Computed values

| Crystal | Symmetry | Case | Method | Remark | m_Nb at the fault-plane nearest site [Bohr magnetons] | Magnetic moment of Nb far from the fault [Bohr magnetons] |
|---|---|---|---|---|---|---|
| AlRu | Pm-3m | Nb occupying the Ru site at the (110) glide plane, sheared to the top of the [001] slip barrier, | DFT (r2SCAN) | this method probably overstates the magnetism | 0.49 | 0.00 |